Computed values

At the r²SCAN+rVV10 level, orthorhombic ordered Ta$_{0.5}$Nb$_{0.5}$WSe$_{4}$ (Pmm2, orthorhombic) shows a DOS within ~0.4 eV of E$_{F}$ of 0.332 states/eV per atom.

According to r²SCAN+rVV10, NbMo2WS3Se5 (Pm) (remark: doubtful: it includes the strain energy of another functional's geometry) has a formation energy from the elements of -0.9 eV per atom.

At the SevenNet-l3i5 (machine-learned potential) level, Pt2ZnHgSi4 (P-3m1) (remark: doubtful: the cell and its end members may not have kept one structure) shows a ΔE$_{mix}$ vs. P-3m1 PtZnSi$_{2}$ and P-3m1 PtHgSi$_{2}$ of -10.06 meV per atom.

At the HSE level, neutral V$_{N}$ (site 2 of 4) in trigonal Ge$_{3}$N$_{4}$ (P31c, trigonal) (calculated in a cell of 28 atoms) shows a calculated largest E$_{g}$ near the Fermi energy of 2.191 eV and a calculated energy of the lowest unoccupied state relative to the highest occupied state of 0.000 eV.

At the GGA-PBEsol level, O$_{N}$ (site 5 of 8) in monoclinic ordered Ge$_{0.5}$Si$_{2.5}$N$_{4}$ (Pm, monoclinic) (substitution level 1/16) shows a substitution energy of 1.0 eV.

At the MACE-MPA-0 (machine-learned potential) level, trigonal NiAg$_{3}$Al$_{6}$ (P-3m1, trigonal) shows a stiffness matrix element C44 of 19.95 GPa, a highest zone-center phonon frequency of the computed cell of 326.6 cm-1, a ΔE$_{mix}$ vs. P-3m1 Ag$_{2}$Al$_{3}$ and P-3m1 Ni$_{2}$Al$_{3}$ of 32.00 meV per atom, a polycrystalline Poisson's ratio ν (Hill average) of 0.368, a longitudinal wave velocity of the polycrystalline aggregate of 4.745 km/s and a v$_{t}$ (polycrystal) of 2.167 km/s.

According to MACE-MPA-0 (machine-learned potential), the (110) surface of ZrTiC2 (P4/mmm) (6.8 Å film) has a surface energy γ of 2.1 J/m².

At the DFT-LDA level, rhombohedral YAlN$_{2}$ (11-20) (R3m, rhombohedral) (5.1 Å slab) shows a CBM depth below vacuum of 2.9 eV.

At the MACE-MPA-0 (machine-learned potential) level, YIn3As2Br6 (Fmmm) shows a highest zone-center phonon frequency of the computed cell of 193.6 cm-1.

At the DFT-LDA level, rhombohedral ordered Ga$_{0.6}$Al$_{0.4}$Sb (R3m, rhombohedral) (remark: doubtful: it includes the strain energy of another functional's geometry) shows a formation energy from the elements of -0.1 eV per atom.

According to r²SCAN+SOC, a two-dimensional (2D) nanosheet of monoclinic TaTi$_{2}$Se$_{6}$ (C2/m, monoclinic) (1-layer) (remark: doubtful: it includes the strain energy of another functional's geometry) has a formation energy from the elements of -1.2 eV per atom.

According to GGA-PBEsol, monoclinic ordered CoGe$_{0.5}$Si$_{0.5}$ (001) (P2$_{1}$, monoclinic) (4.6 Å slab) has a vacuum work function of 4.7 eV.